Calculated properties

r2SCAN+rVV10 predicts that C12H8MnN4S2 in C2/c has a bulk modulus B of 13 GPa.
r2SCAN+rVV10 predicts that KYbPS4 in Pnma has an EFG tensor eigenvalue V_zz for K of 1.46 ×10²¹ V/m², a η_Q(K) of 0.18, a K quadrupolar coupling constant C_Q (absolute value) of 2.13 MHz, a maximum potassium nuclear quadrupole resonance (NQR) frequency of 1.07 MHz, an EFG tensor eigenvalue V_zz for P of 0.44 ×10²¹ V/m² and a η_Q(P) of 0.78.
r²SCAN predicts that Ce8C4O3 in C2/m has an orbital-resolved DOS at E_F for Ce 5d (eV⁻¹ per Ce atom) of 0.41, an orbital-resolved DOS at E_F for Ce 4f (eV⁻¹ per Ce atom) of 1.31, an orbital-resolved DOS at E_F for C 2p (eV⁻¹ per C atom) of 0.077 and an orbital-resolved DOS at E_F for O 2p (eV⁻¹ per O atom) of 0.020.
r²SCAN gives Sr3In2GeSi in Imm2 (remark: metallic, and in good metals electrons carry most of the heat) a B/G of 1.43, a longitudinal wave speed c_L of 4.17 km s⁻¹, a transverse sound velocity of 2.51 km s⁻¹, a mean acoustic wave velocity of 2.78 km s⁻¹, a Debye temperature θ_D of 265 K and a minimum lattice contribution to the thermal conductivity of 0.52 W m-1 K-1.
r²SCAN gives YIrSn2 in Cmcm an average imaginary part of the interband relative permittivity (800–2500 nm) of 23.
r²SCAN gives TiPt9Al2 in P4/mmm a shortest Pt–Al distance of 2.72 Å, a d_NN(Pt–Pt) of 2.75 Å and a shortest Ti–Pt distance of 2.75 Å.
r²SCAN gives LaPt4Ga in Cmmm (remark: metallic, and in good metals electrons carry most of the heat) a B/G of 3.28, a longitudinal wave speed c_L of 4.04 km s⁻¹, a transverse sound velocity of 1.88 km s⁻¹, a mean acoustic wave velocity of 2.12 km s⁻¹, a Debye temperature θ_D of 239 K and a minimum lattice contribution to the thermal conductivity of 0.62 W m-1 K-1.
r²SCAN predicts that CaAuGaAl in Cmc2_1 has a resistivity × MFP, worst axis of 23.7 ×10⁻¹⁶ Ω m².
r2SCAN+rVV10 predicts that Li2TeO3 in C2/c has a hole effective mass at 14° from [10−1] of 3.2 mₑ, a hole effective mass along b of 4.0 mₑ and a m* of holes at 34° from the normal to (100) of 8.8 mₑ.
r²SCAN predicts that Mn2TaAl in Fm-3m has an orbital-resolved DOS at E_F for Mn 3d (eV⁻¹ per Mn atom) of 0.64, an orbital-resolved DOS at E_F for Ta 5d (eV⁻¹ per Ta atom) of 0.41 and an orbital-resolved DOS at E_F for Al 3p (eV⁻¹ per Al atom) of 0.23.
r²SCAN gives Mg3Ni2In7 in Cmmm a bandwidth of hyperbolic dispersion of 0.00 eV and an average imaginary part of the interband relative permittivity (800–2500 nm) of 58.
r²SCAN gives La3Co2Sn7 in Cmmm an average imaginary part of the interband relative permittivity (800–2500 nm) of 32.
r2SCAN+U gives CuInGaO4 in R3m a volume per atom of 11.6 Å³/atom.
r²SCAN predicts that W3MoCr4 in P4/mmm has a G-modulus of 138 GPa, a modulus of elasticity in tension of 355 GPa, a Poisson's ratio ν of 0.29, a density ρ of 13 g/cm^3, a bulk modulus (K) of 278 GPa and a universal anisotropy index A^U of 0.25.
r2SCAN+rVV10 gives TaOF3 in P4_2/mnm a volume per atom of 13.2 Å³/atom.
r2SCAN+U+rVV10 predicts that Sr2CrBr6 in P21/c has a conduction-band effective mass of 14.00 mₑ.